Task: estimate the r2SCAN's bands fitted to HSE06's (with spin-orbit coupling) result for Cd2ZnTe2S (Cmc21).
Answer: band-gap energy of the bands employed, from HSE06 with spin-orbit coupling (SOC) 1.76 eV

Q: What does r2SCAN's bands fitted to HSE06's (with spin-orbit coupling) give for Mg2CdSe3 (Cmc21) (temperature: 900, bands: hse06, carriers: holes, doping: 19)?
A: The band-gap energy of the bands employed, from HSE06 with spin-orbit coupling (SOC) is 2.85 eV.

Task: estimate the r2SCAN's bands fitted to HSE06's (with spin-orbit coupling) result for BaCu2GeS4 (P3121).
Answer: band-gap energy of the bands employed, from HSE06 with spin-orbit coupling (SOC) 2.46 eV

Task: estimate the r2SCAN's bands fitted to HSE06's (with spin-orbit coupling) result for CuVO4 (Imma).
Answer: band-gap energy of the bands employed, from HSE06 with spin-orbit coupling (SOC) 1.88 eV

Q: What does r2SCAN's bands fitted to HSE06's (with spin-orbit coupling) give for Ba4Cu2O7 (C2/m) (temperature: 900, bands: hse06, carriers: electrons, doping: 19)?
A: The band-gap energy of the bands employed, from HSE06 with spin-orbit coupling (SOC) is 1.93 eV.

Task: estimate the r2SCAN's bands fitted to HSE06's (with spin-orbit coupling) result for Al2GeTe (I-42d).
Answer: band-gap energy of the bands employed, from HSE06 with spin-orbit coupling (SOC) 1.47 eV

Task: estimate the r2SCAN's bands fitted to HSE06's (with spin-orbit coupling) result for Pb2Te3 (C2/c).
Answer: band-gap energy of the bands employed, from HSE06 with spin-orbit coupling (SOC) 0.42 eV

Q: What does r2SCAN's bands fitted to HSE06's (with spin-orbit coupling) give for SrCaSi (Pnma)?
A: The band-gap energy of the bands employed, from HSE06 with spin-orbit coupling (SOC) is 0.81 eV.

Task: estimate the r2SCAN's bands fitted to HSE06's (with spin-orbit coupling) result for Cd2SeS (I-42d) (temperature: 300, bands: hse06, carriers: electrons, doping: 19).
Answer: band-gap energy of the bands employed, from HSE06 with spin-orbit coupling (SOC) 1.73 eV

Task: estimate the r2SCAN's bands fitted to HSE06's (with spin-orbit coupling) result for gamma-In2Se3 (P61).
Answer: band-gap energy of the bands employed, from HSE06 with spin-orbit coupling (SOC) 1.86 eV

Q: What does r2SCAN's bands fitted to HSE06's (with spin-orbit coupling) give for KAlSb4 (Pnma)?
A: The band-gap energy of the bands employed, from HSE06 with spin-orbit coupling (SOC) is 0.70 eV.

Q: What does r2SCAN's bands fitted to HSE06's (with spin-orbit coupling) give for Cu2ZnSiTe4 (I-42m)?
A: The band-gap energy of the bands employed, from HSE06 with spin-orbit coupling (SOC) is 0.98 eV.

Task: estimate the r2SCAN's bands fitted to HSE06's (with spin-orbit coupling) result for ZrGeO3 (R-3).
Answer: band-gap energy of the bands employed, from HSE06 with spin-orbit coupling (SOC) 2.89 eV

Q: What does r2SCAN's bands fitted to HSE06's (with spin-orbit coupling) give for Ca3CdO4 (Pmmn)?
A: The band-gap energy of the bands employed, from HSE06 with spin-orbit coupling (SOC) is 3.17 eV.

Q: What does r2SCAN's bands fitted to HSE06's (with spin-orbit coupling) give for Ga2GeTe (I-42d)?
A: The band-gap energy of the bands employed, from HSE06 with spin-orbit coupling (SOC) is 0.90 eV.

Task: estimate the r2SCAN's bands fitted to HSE06's (with spin-orbit coupling) result for stannite Cu2ZnGeS4.
Answer: band-gap energy of the bands employed, from HSE06 with spin-orbit coupling (SOC) 1.66 eV

Task: estimate the r2SCAN's bands fitted to HSE06's (with spin-orbit coupling) result for ZnInAsSe (Pmn21) (temperature: 600, bands: hse06, carriers: holes, doping: 19).
Answer: band-gap energy of the bands employed, from HSE06 with spin-orbit coupling (SOC) 1.07 eV

Q: What does r2SCAN's bands fitted to HSE06's (with spin-orbit coupling) give for chalcopyrite MgSnAs2?
A: The band-gap energy of the bands employed, from HSE06 with spin-orbit coupling (SOC) is 1.25 eV.

Task: estimate the r2SCAN's bands fitted to HSE06's (with spin-orbit coupling) result for Mg2SnGeN4 (Pc) (temperature: 900, bands: hse06, carriers: electrons, doping: 19).
Answer: band-gap energy of the bands employed, from HSE06 with spin-orbit coupling (SOC) 3.06 eV

Q: What does r2SCAN's bands fitted to HSE06's (with spin-orbit coupling) give for InGaAsP (R3m)?
A: The band-gap energy of the bands employed, from HSE06 with spin-orbit coupling (SOC) is 0.72 eV.

Task: estimate the r2SCAN's bands fitted to HSE06's (with spin-orbit coupling) result for orthorhombic ZnSnN2 (Pna21).
Answer: band-gap energy of the bands employed, from HSE06 with spin-orbit coupling (SOC) 1.37 eV

Task: estimate the r2SCAN's bands fitted to HSE06's (with spin-orbit coupling) result for ZnInAsTe (R3m).
Answer: band-gap energy of the bands employed, from HSE06 with spin-orbit coupling (SOC) 0.81 eV

Task: estimate the r2SCAN's bands fitted to HSE06's (with spin-orbit coupling) result for K2ZrTe3 (P21/c).
Answer: band-gap energy of the bands employed, from HSE06 with spin-orbit coupling (SOC) 0.63 eV

Task: estimate the r2SCAN's bands fitted to HSE06's (with spin-orbit coupling) result for Bi2In4S9 (P-3c1).
Answer: band-gap energy of the bands employed, from HSE06 with spin-orbit coupling (SOC) 1.68 eV

Task: estimate the r2SCAN's bands fitted to HSE06's (with spin-orbit coupling) result for Ca3SnF2 (Pnma) (temperature: 600, bands: hse06, carriers: holes, doping: 19).
Answer: band-gap energy of the bands employed, from HSE06 with spin-orbit coupling (SOC) 1.38 eV

Q: What does r2SCAN's bands fitted to HSE06's (with spin-orbit coupling) give for calcium-ferrite-type CaCo2O4?
A: The band-gap energy of the bands employed, from HSE06 with spin-orbit coupling (SOC) is 3.55 eV.

Q: What does r2SCAN's bands fitted to HSE06's (with spin-orbit coupling) give for Sc3InS6 (C2/c) (temperature: 600, bands: hse06, carriers: holes, doping: 19)?
A: The band-gap energy of the bands employed, from HSE06 with spin-orbit coupling (SOC) is 2.19 eV.

Task: estimate the r2SCAN's bands fitted to HSE06's (with spin-orbit coupling) result for CdI2-type MgBr2.
Answer: band-gap energy of the bands employed, from HSE06 with spin-orbit coupling (SOC) 5.50 eV

Q: What does r2SCAN's bands fitted to HSE06's (with spin-orbit coupling) give for Hg2CdZnS4 (I-4) (temperature: 600, bands: hse06, carriers: electrons, doping: 19)?
A: The band-gap energy of the bands employed, from HSE06 with spin-orbit coupling (SOC) is 1.46 eV.

Task: estimate the r2SCAN's bands fitted to HSE06's (with spin-orbit coupling) result for scheelite-type BaWO4.
Answer: band-gap energy of the bands employed, from HSE06 with spin-orbit coupling (SOC) 6.27 eV

Task: estimate the r2SCAN's bands fitted to HSE06's (with spin-orbit coupling) result for MgCd2Se3 (Imm2).
Answer: band-gap energy of the bands employed, from HSE06 with spin-orbit coupling (SOC) 2.05 eV

Q: What does r2SCAN's bands fitted to HSE06's (with spin-orbit coupling) give for Sr5P8 (C2/m)?
A: The band-gap energy of the bands employed, from HSE06 with spin-orbit coupling (SOC) is 1.86 eV.